C4H8N2O6U [C2/c, #15] | r2SCAN+rVV10 | shear modulus of elasticity 10.9 GPa | Young's modulus E 27.9 GPa | ν 0.29 | D_calc 3.41 g/cc | bulk modulus (K) 16.3 GPa | elastic anisotropy (universal index) 4.6